Simulation summary

1. gaseous MoMeF4, name: tetrafluoro(methyl)molybdenum: G0W0@ωB97X-D3(BJ)//ωB97X-D3(BJ) (remark: not checked against measurements) binding energy of occupied level 13 (counted from the highest, with levels of like energy grouped) 16.8 eV, binding energy of occupied level 14 (counted from the highest, with levels of like energy grouped) 16.8 eV, binding energy of occupied level 15 (counted from the highest, with levels of like energy grouped) 17.3 eV, binding energy of occupied level 16 (counted from the highest, with levels of like energy grouped) 18.1 eV, binding energy of occupied level 17 (counted from the highest, with levels of like energy grouped) 23.4 eV, binding energy of occupied level 18 (counted from the highest, with levels of like energy grouped) 35.2 eV
2. missing O atom near the interface of a HfO<sub>2</sub> film on Si(001), 2.7 Å into the amorphous HfO2 from interface 1, the upper (001) face of Si against HfO2, total charge 0, reaction: the O vacancy + H2 → 2 H on its cations: r2SCAN+rVV10 (remark: one path at one site in one model; the start was held apart, and is no minimum; the H2 is bound to the site; not checked against measurements) reaction energy (final less initial state) -2.07 eV
3. reaction SiH4* + Cl* → SiH3* + HCl* on Si-terminated PtSi(011) (axes b < a < c) precovered with 6.3 Cl per nm², supercell area of 1.58 nm²: harmonic transition-state theory on r2SCAN+rVV10//rev-vdW-DF2 (remark: the same calculation in rev-vdW-DF2 missed its lab check on clean surfaces' barriers; the layer rearranges into a higher form than its reference, and a lower one may exist; only an estimate, as no saddle converged) log10 of the forward rate constant in s⁻¹ (200 °C, per site at unit coverages) 3.5, log10 of the forward rate constant in s⁻¹ (300 °C, per site at unit coverages) 4.7, log10 of the forward rate constant in s⁻¹ (400 °C, per site at unit coverages) 5.6
4. gas-phase protonolysis of CpRh(butadiene) by HBr, giving Rh(CH<sub>2</sub>CHCHCH<sub>2</sub>)Br and CpH: ωB97X-D3(BJ) reaction entropy at 298 K and 1 bar 42.7 J/(mol K), zero-point contribution to the reaction enthalpy 7.7 kJ/mol
5. a-In-Zn-O (cation ratio In:Zn = 1:5), O atom (of a hydroxyl; neighbours Zn at 2.01 Å (which has 4 O), Zn at 2.09 Å (4 O), In at 2.24 Å (5 O); H at 0.988 Å; 0.99 Å from the defect) at two interstitial H from a split H2 (charge 0; as one H on metal and a hydroxyl; the metals nearest to either H are Zn at 1.6 Å, Zn at 2.4 Å, Zn at 2.5 Å, In at 2.6 Å and In at 2.7 Å): HSE06 ΔSCF on r2SCAN geometries (remark: a learned potential made the glass; includes a lasting rearrangement of the glass) core-level O 1s binding-energy shift (relative to its element's mean in the defect-free film) 1.49 eV
6. SrNbO<sub>3</sub>(001)/wz-GaN(0001)/SrNbO<sub>3</sub>(001) heterostructure in short circuit with SrO electrode termination at both interfaces, t = 8 cation planes, SrNbO<sub>3</sub> (Pm-3m perovskite) strained to film, abrupt, single-domain: PBEsol on r2SCAN+rVV10 geometries (remark: the same calculation in r2SCAN+rVV10 missed its lab check; an electrode reconstructed; carriers spilled into the film in r2SCAN+rVV10, so barriers and fields reflect a pinned band edge, not the interface; includes any change in the interface's bonding) change in the electron barrier on polarization switching (pointing away from the electrode minus toward it) 2.51 eV
7. Pmc2₁ MgZnO<sub>2</sub> with an Nb-for-Mg substitution level of 3.12% (6.6×10²⁰ cm⁻³), ordered alloy, periodic dopants in charge state q = 0, undoped lattice parameters from r2SCAN, w/o SOC: TASK on r2SCAN geometries (remark: the same calculation in HSE06 missed its lab check) Fermi level above the valence band edge 4.384 eV, rise of the absorption edge 0.611 eV, optical effective mass of the electrons 0.463 m_e, unscreened plasma energy 1.40 eV
8. BH<sub>2</sub> on Ru(0001) with 3.1 Me-amd nm⁻² preadsorbed, 1.59 nm² cell, Me-amd: N,N'-dimethylacetamidinate: rev-vdW-DF2 (remark: this method missed its lab check on clean surfaces) formation energy (against BH3(g) and H2(g)) -2.04 eV
9. Si(100)-(2×1):Br with one Br per dimer atom, etch step (*Si)2(*SiBr)SiBr + H2O(g) → (*Si)2(*SiBr)Si(OH) + HBr(g) (H2O replacing Br), cell area 1.18 nm²: r2SCAN+rVV10 (remark: the saddle covers only a later part of the step; the saddle may be that of another motion) zero-point correction to the activation barrier (from the adsorbed state) -0.07 eV, zero-point correction to the transition-state energy (relative to the separated reactants) -0.01 eV
10. bond-breaking step CH<sub>2</sub>NCCH* → CHCN* + CH<sub>2</sub>* on η2-CuAl(001) (b < c < a) terminated in Al/Cu: harmonic transition-state theory on r2SCAN+rVV10//rev-vdW-DF2 (remark: the same calculation in rev-vdW-DF2 missed its lab check on barriers) log10 of the forward rate constant in s⁻¹ (200 °C) 1.5, log10 of the forward rate constant in s⁻¹ (300 °C) 3.8, log10 of the forward rate constant in s⁻¹ (400 °C) 5.4, log10 of the backward rate constant in s⁻¹ (300 °C, per site at unit coverages) -0.4, log10 of the reaction probability per collision from the gas (300 °C) 0.0
11. amorphous HfO2 with 6.7 F per nm², N atom (bonded to H and 2 C, and to Hf of the surface; donating an H bond to F) of intact adsorbed HNMe2, coverage 0.84 per nm²: HSE06 ΔSCF on r2SCAN+rVV10 geometries (remark: not checked against measurements; one small patch, and a learned potential made the glass; the surface is metastable, as it has a lower form; a bond of the surface opens) core-level N 1s binding-energy shift (relative to N bonded to H and 2 C in gaseous HNMe2) 0.98 eV
12. a-In-Ga-O (cation ratio In:Ga = 1:5), O atom (neighbours Ga at 1.86 Å (which has 4 O), Ga at 1.92 Å (5 O), In at 2.12 Å (5 O); 3.59 Å from the defect) at an O vacancy (charge 0; the missing O was bonded to 1 In and 2 Ga; nearest metals Ga at 1.5 Å, In at 1.8 Å, Ga at 2.3 Å, Ga at 3.2 Å and Ga at 3.4 Å): LAK with a full core hole on r2SCAN geometries (remark: such values missed their lab check; a learned potential made the glass) shift of the onset of the O K-edge absorption (relative to the same atom without the defect) -0.25 eV, shift of the centroid of the O K-edge absorption (relative to the same atom without the defect) 0.27 eV